Compound  Symmetry  observed  Theory  Formation energy [eV/atom]
Ni8AlGe7Te8O48  P312  -  r²SCAN+U  -1.5
HfZn4P4  P-3m1, No. 164  -  r²SCAN+rVV10  -0.4
pyrochlore Y2Pt2O7  -  -  DFT-r2SCAN  -2.2
orthorhombic CaMoO3  -  formation enthalpy = -296 kcal/mol (298 K)  DFT-r2SCAN  -2.6
CaY6ThON7  P4/mmm  -  r²SCAN+rVV10  -2.1
HfZr2O6  P21/c, No. 14  -  DFT-r2SCAN  -3.8
CuBe4AlO6  P63/mmc, No. 194  -  DFT-PBEsol  -2.6
Li8HfO6  P63cm, No. 185  -  DFT-r2SCAN  -2.3
BaLaThSc2Si2S  P4/nmm, No. 129  -  DFT-r2SCAN  -1.1
BaZrGe3O9  P-6c2  -  DFT-r2SCAN  -2.5
MgGa2O4  R-3, No. 148  -  DFT-HSE06  -2.2
K2CuSc5Ta2W6O32  P2, No. 3  -  DFT-r2SCAN  -2.8